Computed values

crystal & case & method & remark & result \\
\hline
amorphous In2O3 & O atom (neighbours In at 2.03 Å (which has 5 O), In at 2.06 Å (6 O), In at 2.12 Å (6 O)), defect-free, quenched sample 6, 1 eV broadening, energy scale calibrated to ZnO's measured peak & r2SCAN with a full core hole & such values missed their lab check; a learned potential made the glass & O K-edge XANES peak energy (peak 5 of 5) 541.1 eV \\
4H-SiC & Rh dopant on a Si site, 4H polytype, charge -2, spin 3/2, on the hexagonal site of Si, about C3v symmetry, nucleus: C with 3 Si at 1.82 Å and 1 Rh at 2.09 Å, 2.09 Å from the atom with the most spin & HSE & - & principal ¹³C hyperfine coupling constant of smallest magnitude 2.70 MHz; middle principal component of the carbon-13 HFC tensor (ordered by magnitude) 2.70 MHz; ¹³C hyperfine tensor eigenvalue with the largest absolute value 13.2 MHz; core-polarization contribution to the ¹³C isotropic hyperfine coupling constant -4.04 MHz \\
α-cristobalite SiO$_{2}$(101) surface with 4.9 single silanol groups/nm² & reaction O-Zr(NEtMe)3* + H2S → O-Zr(NEtMe)2(SH)* + HNEtMe (co-reactant's ligand exchange; following O-H* + Zr(NEtMe)4 → O-Zr(NEtMe)3* + HNEtMe; the grafted Zr is bonded to one O and one OH of the surface), slab area 1.63 nm² per cell & r2SCAN+rVV10 & - & difference in surface-normal dipole per cell, reacted surface without any gaseous product minus the step's starting surface (positive towards the vacuum) -0.24 e Å \\
Al(C$_{2}$H$_{5}$)I$_{2}$(ads) → Al(C$_{2}$H$_{5}$)I(ads) + I(ads) on Al/Cu-terminated θ-CuAl$_{2}$(101) & - & RPBE//rev-vdW-DF2 & the top lies below the separated reactants or products & energy barrier for the surface reaction from the adsorbed initial state -0.01 eV; E$_{TS}$ relative to the gas-phase reactant -0.78 eV \\
formation of [WO$_{3}$(C$_{2}$H$_{3}$NO$_{2}$)(H$_{2}$O)]²⁻ from [WO$_{4}$]²⁻ and C$_{2}$H$_{5}$NO$_{2}$ in aqueous solution & ligand, in any protonation state: acetohydroxamate & ωB97M-V/SMD//B3LYP-D4 with 12 explicit outer waters & not checked against measurements, and ωB97M-V/SMD's mean absolute error on binding constants is 2.5 log units & log_10 K (25 °C) 0.7; standard Gibbs free energy of reaction at 25 °C -3.8 kJ/mol \\
inward migration of carbon at the stepped (10$\bar{1}$5) surface of ruthenium & 1.0 C atoms per nm², from the lowest-energy adsorption site to the lowest-energy subsurface site at depth ≤ 2.15 Å & rev-vdW-DF2 + harmonic transition-state theory & this method missed its lab check; a lower route may have been missed & log₁₀ rate constant (s⁻¹) at 200 °C 2.8; log₁₀ rate constant (s⁻¹) at 300 °C 4.6; log₁₀ rate constant (s⁻¹) at 400 °C 5.8 \\
monoclinic HfO$_{2}$ & Nb dopant on a Hf site, charge 0, spin 1/2, about C1 symmetry, nucleus: Nb with 7 O at 2.00 to 2.26 Å, part of the defect and with the most spin & PBEsol on HSE06 geometries & - & spin-up minus spin-down electron count in the atom's Voronoi cell 0.692 electrons \\
gas-phase proton-transfer reaction SiF(NH$_{2}$)$_{3}$ + NH$_{3}$ → Si(NH$_{2}$)$_{4}$ + HF & - & ωB97M-V//ωB97X-D3(BJ) & - & ratio of the Eckart tunneling-corrected to the uncorrected rate constant for the highest TS at 100 °C 1.1; ratio of the Eckart tunneling-corrected to the uncorrected rate constant for the highest TS at 200 °C 1; ratio of the Eckart tunneling-corrected to the uncorrected rate constant for the highest TS at 300 °C 1; ratio of the Eckart tunneling-corrected to the uncorrected rate constant for the highest TS at 400 °C 1 \\
cuprite Cu$_{2}$O & Na dopant on a Cu site paired with a H interstitial defect, C1-symmetric defect with net charge +1 & HSE06 at r2SCAN's lattice & the structure may be metastable in r2SCAN & hydrogen–oxygen bond distance in the defect center 0.974 angstrom \\
indium gallium oxide (amorphous, 1 In per 5 Ga) & metal with a share of the trapped electrons at an O vacancy holding one H (charge -1; with two electrons trapped on metals) & r2SCAN ΔSCF & not checked against measurements; a learned potential made the glass; without the cell's charged background, about 0.2 eV higher per unit of positive charge; some sites may ionize in a larger cell; some sites include a lasting rearrangement of the glass; most sites are probably less stable than at charge +1 & average In 3d chemical shift at 13 indium sites from the mean indium binding energy in the defect-free film -0.50 eV; lower end of the range of In 3d binding-energy shifts ΔE$_{b}$ at 13 In sites (zero at the In mean of the film without defects) -1.06 eV; In 3d core-level binding energy shift relative to the In average in the defect-free film (maximum over 13 sites where the atom is In) 0.02 eV \\
first intermediate in W–O bond rupture by aqueous HF$_{2}$⁻ attack on a WO$_{2}$(OH)–OWO$_{2}$OH cluster representing WO$_{3}$ & 1 further explicit water, etchant at 1 mol/L, a path on which the metal first binds the new group; at this point: with the bond whole and a new group other than water on the metal & B3LYP-D4/C-PCM & - & W–O distance to the leaving group 1.938 angstrom; tungsten–fluorine distance in the new bond 1.928 angstrom; bond angle between the newly attached and departing groups 154 degrees \\
hydroxylated hexagonal La$_{2}$O$_{3}$(0001) at a coverage of 10.0 OH per nm² & reaction O-H* + O-Zr(NMe2)3* → (O)2Zr(NMe2)2* + HNMe2 (later ligand exchange; following O-H* + Zr(NMe2)4 → O-Zr(NMe2)3* + HNMe2; the grafted Zr is bonded to one O and two OH of the surface), periodic surface cell, 1.20 nm² & r2SCAN+rVV10 & - & transition-state interatomic distance of the H–N bond made in the reaction 1.40 angstrom; R(O-H) in the transition-state geometry, bond broken 1.14 angstrom; R(Zr-N) in the transition-state geometry, bond broken 2.43 angstrom; lower bound on the imaginary mode frequency at the first-order saddle point 622 cm-1 \\
monoclinic Ga$_{2}$O$_{3}$ & Be dopant on a Ga site paired with a Ge dopant on a Ga site, charge +1, spin 1/2, on the Ga site with 4 O at a mean 1.84 Å and the Ga site with 4 O at a mean 1.84 Å, about C1 symmetry, nucleus: Ge with 4 O at 1.76 to 1.78 Å, part of the defect, 3.35 Å from the atom with the most spin & PBEsol on HSE06 geometries & - & nuclear quadrupole coupling constant C$_{Q}$ of ⁷³Ge -26.5 MHz; spin-up minus spin-down electron count in the atom's Voronoi cell 0.000 electrons \\
gaseous Ti(NH2) & name: amidotitanium & binary-encounter-Bethe (BEB) theory on G0W0 levels//ωB97X-D3(BJ) & not checked against measurements & peak total electron-impact ionisation cross-section 8.58 Å²; electron ionization (EI) cross-section peak energy 64 eV \\
D1a WNi$_{4}$ & - & GGA-PBEsol & not checked against measurements & ρ₀λ product along a (constant mean free path approximation) 14.1 ×10⁻¹⁶ Ω m²; ρ₀λ product along c (constant mean free path approximation) 8.98 ×10⁻¹⁶ Ω m²; orientation-averaged ρ₀λ figure of merit in the constant-mean-free-path approximation 11.9 ×10⁻¹⁶ Ω m² \\
bare C54-TiSi2(001) & surface Ti atom (bonded to 8 Si, and to C and Co of the adsorbate; 0.1 Å below the adsorbate-free surface's top heavy atom) beside reacted Co(CO)3(NO) (split into C3CoO3 (on Si and Ti), N (on Si and Ti) and O (on Si and Ti)), coverage 0.64 per nm² & r2SCAN on r2SCAN+rVV10 geometries & the thin slab distorts; the surface is metastable, as it has a lower form; other products may be lower & atoms-in-molecules (AIM) charge on Ti in the ground state 1.27 e; atoms-in-molecules (AIM) charge on Ti with the core vacancy present and its charge counted 0.86 e \\